DFT results

Compound	Symmetry	Case	Method	Remark	Energy relative to the R3 order [meV/atom]
Al3GaO6	R32	-	LAK	doubtful: it includes the strain energy of another functional's geometry	1.377
InGa3O6	R-3	R-3 order with 50% unlike pairs	PBE	doubtful: it includes the strain energy of another functional's geometry	8.356